DFT results

Crystal & System & Functional & Remark & Result \\
\hline
one-OH-one-H-per-dimer Ge(100)-(2×1) with all OH on the same side of the row, after 0.8 nm⁻² of the OH is displaced by Cl & reaction OH(surface) + 1/2 Cl2(g) → Cl(surface) + 1/2 O2(g) + 1/2 H2(g), A = 1.28 nm² per surface cell & HSE06//r2SCAN+rVV10 & r2SCAN+rVV10 missed its lab check on metals & mean reaction energy (from zero up to this coverage) 1.03 eV \\
GaAs (110) surface, bare before adsorption, with 3.0 × 10¹⁴ H atoms/cm² adsorbed & reaction H(g) → H(surface), A = 1.35 nm² per surface cell & RPBE//r2SCAN+rVV10 & r2SCAN+rVV10 missed its lab check on metals & mean reaction energy (from zero up to this coverage) -2.23 eV \\
diamond(100)-(2×1), with one H on each dimer atom, after replacing 11.9 H per nm² by Br & reaction H(surface) + HBr(g) → Br(surface) + H2(g), A = 1.01 nm² per surface cell & HSE06//r2SCAN+rVV10 & r2SCAN+rVV10 missed its lab check on metals; a rebuilt layer, which a real surface needn't reach & mean reaction energy (from zero up to this coverage) 2.20 eV; mean reaction energy (from 7.9 per nm² up to this coverage) 4.29 eV \\
GaN (10$\bar{1}$0) surface, bare before adsorption, with 2.0 × 10¹⁴ H atoms/cm² adsorbed & reaction 1/2 H2(g) → H(surface), A = 0.99 nm² per surface cell & r2SCAN+rVV10 & not checked against measurements & mean reaction energy (from zero up to this coverage) -0.96 eV \\
I-covered Nb(110) at a coverage of 9.8 I atoms/nm², starting from the clean surface & reaction 1/2 I2(g) → I(surface), A = 0.92 nm² per surface cell & RPBE//r2SCAN+rVV10 & r2SCAN+rVV10 missed its lab check; a rebuilt layer, which a real surface needn't reach & mean reaction energy (from zero up to this coverage) -1.36 eV; mean reaction energy (from 6.5 per nm² up to this coverage) 0.05 eV \\
initially bare Rh(111), after adsorbing 5.4 I per nm² & reaction 1/2 I2(g) → I(surface), 0.75 nm² cell & rev-vdW-DF2//r2SCAN+rVV10 & r2SCAN+rVV10 missed its lab check; r2SCAN+rVV10's magnetism here may be an artefact & mean reaction energy (from zero up to this coverage) -2.16 eV; mean reaction energy (from 4.0 per nm² up to this coverage) -2.05 eV \\
ZrN (100) surface, bare before adsorption, with 7.2 × 10¹⁴ Br atoms/cm² adsorbed & reaction 1/2 Br2(g) → Br(surface), A = 0.84 nm² per surface cell & RPBE//r2SCAN+rVV10 & not checked against measurements & mean reaction energy (from zero up to this coverage) -1.89 eV; mean reaction energy (from 4.8 per nm² up to this coverage) -1.16 eV \\
hydroxylated monoclinic ZrO$_2$ (001) slab, 7.5 bridging OH per nm², 0.9 OH per nm² replaced by Cl & reaction OH(surface) + HCl(g) → Cl(surface) + H2O(g), A = 1.07 nm² per surface cell & HSE06//r2SCAN+rVV10 & not checked against measurements & mean reaction energy (from zero up to this coverage) 0.00 eV \\
hydroxylated α-Al2O3(1-102), with 4.1 terminal OH and 4.1 bridging OH per nm², after replacing 5.8 OH per nm² by Cl & reaction OH(surface) + HCl(g) → Cl(surface) + H2O(g), A = 1.22 nm² per surface cell & rev-vdW-DF2//r2SCAN+rVV10 & not checked against measurements; a rebuilt layer, which a real surface needn't reach; the starting surface has a lower form & mean reaction energy (from 2.5 per nm² up to this coverage) 0.35 eV \\
initially adsorbate-free β-Si$_3$N$_4$(0001) surface in a rearranged configuration, carrying adsorbed H at 9.3/nm² & reaction 1/2 H2(g) → H(surface), A = 1.50 nm² per surface cell & r2SCAN+rVV10 & not checked against measurements; a rebuilt layer, which a real surface needn't reach; its edge-sharing tetrahedra may be unusually reactive & mean reaction energy (from zero up to this coverage) -1.29 eV; mean reaction energy (from 5.3 per nm² up to this coverage) -1.25 eV \\
Cl-covered Ru(10$\bar{1}$0) at a coverage of 8.7 Cl atoms/nm², starting from the clean surface & reaction 1/2 Cl2(g) → Cl(surface), A = 0.92 nm² per surface cell & r2SCAN+rVV10 & this method missed its lab check; r2SCAN+rVV10's magnetism here may be an artefact & mean reaction energy (from zero up to this coverage) -2.60 eV; mean reaction energy (from 6.5 per nm² up to this coverage) -2.36 eV \\
initially bare CoSi2(111), ending in a Si-Co-Si trilayer, after adsorbing 16.4 Br per nm² & reaction Br(g) → Br(surface), 1.10 nm² cell & r2SCAN+rVV10 & not checked against measurements; a rebuilt layer, which a real surface needn't reach; r2SCAN+rVV10's magnetism here may be an artefact & mean reaction energy (from zero up to this coverage) -2.40 eV \\
Si(111)-(2×2) with adatoms and rest atoms, originally bare, with an adsorbed HCl density of 0.7 nm⁻² & reaction HCl(g) → HCl(surface, split or whole), A = 1.53 nm² per surface cell & RPBE//r2SCAN+rVV10 & r2SCAN+rVV10 missed its lab check on metals; a rebuilt layer, which a real surface needn't reach & mean reaction energy (from zero up to this coverage) -2.43 eV \\